Simulation summary

Calculations on the tetragonal Ti$_4$TaRu$_5$ (110) surface (No. 123) (8.7 Å slab) with vdW-DF3-opt2 yield a density of states within about 0.2 eV of the Fermi energy of 0.716 states/eV per atom.
Calculations on hexagonal InSn (No. 187) with GGA-PBEsol yield a density of states within about 0.2 eV of the Fermi energy of 0.487 states/eV per atom and a Fermi-surface average of v$_F$ of 12.55 10⁵ m/s.
Calculations on the hexagonal La$_3$Pd$_2$CuIn$_3$ (10$\bar{1}$0) surface (No. 189) (6.6 Å slab) with HSE yield a density of states within about 0.2 eV of the Fermi energy of 0.572 states/eV per atom.
With GGA-PBEsol, we obtain for the tetragonal ZrTaAg (100) surface (No. 129) (6.8 Å slab) a density of states within about 0.2 eV of the Fermi energy of 1.176 states/eV per atom.
With HSE, we obtain for the tetragonal La$_5$P$_4$S (001) surface (No. 139) (14.9 Å slab) a density of states within about 0.2 eV of the Fermi energy of 0.179 states/eV per atom.
With r2SCAN-L, we obtain for Ti5In (Amm2) a density of states within about 0.2 eV of the Fermi energy of 1.189 states/eV per atom.
With HISS, we obtain for a (100) film of Mg2Ag2In (about 8 Å thick (on the ordered crystal's own axes), with Au for the outermost Ag) a density of states within about 0.2 eV of the Fermi energy of 0.341 states/eV per atom.
Calculations on the orthorhombic Ru$_3$CuAl$_8$ (010) surface (No. 71) (12.5 Å slab) with HSE yield a density of states within about 0.2 eV of the Fermi energy of 0.141 states/eV per atom.
With GGA-PBEsol, we obtain for tetragonal Y$_4$Ga$_2$O (No. 139) a density of states within about 0.2 eV of the Fermi energy of 0.537 states/eV per atom, a G$_{VRH}$ of 46.02 GPa, an isotropic Young's modulus in the Voigt–Reuss–Hill (VRH) scheme of 115.5 GPa, a stiffness matrix element C11 of 172.0 GPa, a stiffness matrix element C12 of 41.82 GPa and a stiffness matrix element C13 of 40.13 GPa.
Calculations on the (100) surface of Sr2Au2Sb (Immm) (11.4 Å film) with BLYP yield a density of states within about 0.2 eV of the Fermi energy of 0.307 states/eV per atom.
With GGA-PBEsol, we obtain for Ag5Al4 (I4/mmm) a density of states within about 0.2 eV of the Fermi energy of 0.330 states/eV per atom.
Calculations on the orthorhombic CrIr$_5$ (010) surface (No. 65) (22.7 Å slab) with mBEEF yield a density of states within about 0.2 eV of the Fermi energy of 0.848 states/eV per atom, a spin polarization around the Fermi energy of 15.23 % and a largest single-site spin moment (m$_{max}$) of 2.131 μB.